First-principles data

1. m-hafnium oxide, lutetium–copper defect pair (Lu<sub>Hf</sub>–Cu<sub>i</sub>), charge -2, atom: Cu with 4 O at 1.96 to 2.38 Å, 4 Hf at 2.55 to 2.79 Å and 1 Lu at 2.60 Å, part of the defect: HSE06 ΔSCF on r²SCAN geometries (remark: such values missed their lab check, which had only other elements) Cu 2p core-level binding energy shift relative to substitutional Cu on the Hf site in charge state -3 2.12 eV
2. MgO (magnesium oxide), boron–sodium defect pair (B<sub>Mg</sub>–Na<sub>Mg</sub>), charge -1, spin 1/2, about Cs symmetry, nucleus: B with 3 O at 1.52 to 1.57 Å, 2 Mg at 2.53 Å and 1 Na at 2.56 Å, part of the defect and with the most spin: DD-PBE0 on HSE06 geometries isotropic ¹¹B hyperfine coupling constant 647 MHz, ¹¹B anisotropic hyperfine constant b (A∥ = a + 2b) 38.7 MHz, nuclear quadrupole coupling constant of ¹¹B -1.53 MHz, net unpaired spin inside the atomic Voronoi polyhedron 0.664 electrons
3. (101)-oriented α-cristobalite SiO<sub>2</sub> with a single-silanol surface concentration of 4.9 × 10¹⁴ cm⁻², C atom (in C13H17O4Zr; bonded to H, 2 C and Zr; C-C 1.41 to 1.42 Å, C-Zr 2.52 Å; one of 4 alike) of the adsorbed product of the step O-Zr(MeCp)2(OMe)* + O3 → O-Zr(MeCp)(OMe)(MeCpO3)* (earlier: Zr(MeCp)2Me(OMe) binds at O-H and loses Me as CH4), coverage 0.61 per nm²: r²SCAN on r²SCAN+rVV10 geometries (remark: the product may have lower forms) Q<sub>Bader</sub> of C (ground state) -0.23 e, QTAIM charge of C in the presence of the core hole, including the hole's charge -1.26 e, Bader electrons gained by the adsorbate upon core-hole creation (overestimates the charge transfer) 0.11, spread of the C 1s initial-state shifts across like atoms (highest minus lowest) 0.29 eV
4. the reaction CCHCHCC* → CHCC* + CHC* on Si-terminated Mo5Si3(110): optB88-vdW//rev-vdW-DF2 (remark: not checked against measurements) ΔE<sub>r</sub> (each adsorbed species calculated separately) 0.68 eV
5. MgZnSe2 (P-4m2), W on Mg's site, an ordered alloy: r²SCAN+rVV10 (remark: this charge state isn't settled) tungsten Bader net charge at a total defect charge of +3 1.49 e, tungsten Bader net charge at a total defect charge of +2 1.37 e, tungsten Bader net charge at a total defect charge of +1 1.19 e, tungsten Bader net charge at a total defect charge of 0 0.95 e, tungsten Bader net charge at a total defect charge of -1 0.90 e
6. O out-diffusion at the Si/Ti-terminated C54-TiSi<sub>2</sub>(131) surface, axes a < b < c, the most weakly bound atom of an adsorbed layer of 5.4 O atoms/nm² (4 per cell), with the others left on the surface, from its most stable site 2.15 to 4.3 Å deep to that up to 2.15 Å deep: r²SCAN+rVV10 on rescaled rev-vdW-DF2 geometries (remark: not checked against measurements) overall activation energy (no ZPE) 0.06 eV
7. Al(C<sub>2</sub>H<sub>5</sub>)<sub>2</sub>I on η2-CuAl(001), Al/Cu termination, axes chosen so that b < c < a: detailed balance with unit sticking on RPBE//rev-vdW-DF2 (remark: the same calculation in rev-vdW-DF2 missed its lab check on binding energies) log10 of the thermal desorption rate constant k<sub>des</sub> in s⁻¹ at 200 °C 11.3, log10 of the thermal desorption rate constant k<sub>des</sub> in s⁻¹ at 300 °C 12.5, log10 of the thermal desorption rate constant k<sub>des</sub> in s⁻¹ at 400 °C 13.2
8. dissociation step *CH<sub>3</sub>OH → *CH<sub>3</sub> + *OH on O/Ru(0001) with 5.9 O atoms per nm² already on the surface, 1.02 nm² cell: r²SCAN+rVV10//rev-vdW-DF2 (remark: the same calculation in rev-vdW-DF2 missed its lab check on clean surfaces' barriers) barrier height from the adsorbed reactant to the transition state 2.10 eV, reverse E<sub>a</sub> relative to isolated adsorbed products 2.08 eV, E<sub>TS</sub> relative to the gas-phase reactant 0.90 eV, change in transition-state energy from the clean surface, with both energies relative to the gas -0.01 eV
9. rearranged form of amorphous Si3N4 with NH2 and NH, then modified (added HF: 1.7 per nm²), recoil ejection of Si(NH2)2 from the surface, kick along the outward normal to the group Si(NH2)2 as a whole, which has 2 Si-N bonds to the surface and whose Si lies 1.98 Å below the highest atom, 1.16 nm² cell at 0 K: r²SCAN (remark: a learned potential made the glass) ⟨d(Si-N)⟩ to the surface before the kick 1.73 Å, ⟨d(Si-N)⟩ within the group before the kick 1.71 Å, ⟨d(N-H)⟩ within the group before the kick 1.01 Å, initial net Bader charge of the group 1.60 e, initial Bader charge of the Si recoil atom 3.10 e, average Bader charge on the bonded N neighbours prior to recoil -2.15 e
10. brookite TiO<sub>2</sub>(111) (Pbca, free-standing slab, 4 cation layers), indexed on a 9.2 × 5.4 × 5.1 Å cell, with 7 H2O taken up on each face per 74 Å² cell: r²SCAN+rVV10 (remark: not checked against measurements; some molecules are loosely bound and turn easily; sensitive to the arrangement of H; the k-mesh can miss a band edge) χ (bulk CBM, two-surface average) 4.22 eV
11. orthorhombic HfO<sub>2</sub> (Pca21, No. 29) with 12.5% of its cations replaced by Y, one (001) cation plane being filled before the adjacent one is started, and 3.12% of its O sites left vacant to balance the charge, stress-free, Hf28Y4O62 cell, uniform polarization reversal with the polar and spacer layers swapping roles: DFT-LDA (remark: not checked against measurements; a more distorted form of the stress-free polar phase is lower) activation barrier for ferroelectric switching 34.7 meV per formula unit, energy difference between the reversed and initial states at fixed dopant positions 26.0 meV per formula unit, spontaneous polarisation along c, taken as half the switched charge 44.5 μC/cm²
12. zinc-blende GaAs (F-43m), Si on As's site next to a vacancy of As, net spin 1 μB at charge +1 and 0 μB at charge 0: HISS (remark: one charge is never the lowest (negative U); this method missed its lab check) trap level E<sub>t</sub> − E<sub>v</sub> (0/1+) 0.42 eV, trap depth E<sub>c</sub> − E<sub>t</sub> (0/1+) 1.30 eV